First-principles data

r2SCAN+rVV10 run on fluorinated monoclinic ZrO2(001), with 7.5 bridging F per nm², after adsorbing 1.9 HF per nm², reaction HF(g) → HF(surface, split or whole), 1.07 nm² supercell (remark: not checked against measurements) finished: integral reaction energy at this coverage, averaged from zero coverage = -1.62 eV, mean ΔE_rxn from 0.9 nm⁻² up to this coverage = -1.72 eV
HSE06//r2SCAN+rVV10 run on S-substituted monoclinic HfO2(-111) (1.5 O/nm² replaced, initially bare surface), reaction O(surface) + 1/2 S2(g) → S(surface) + 1/2 O2(g), 1.31 nm² supercell (remark: not checked against measurements) finished: integral reaction energy at this coverage, averaged from zero coverage = 1.24 eV